Simulation summary

rev-vdW-DF2 gives solid In2(C7H10F6NO2)2(Me)4 (C7H10F6NO2 has SMILES COCCNCC([O-])(C(F)(F)F)C(F)(F)F) (2 formula units per primitive cell of the P21/c molecular crystal) a shortest intermolecular d(In···F) of 4.20 Å.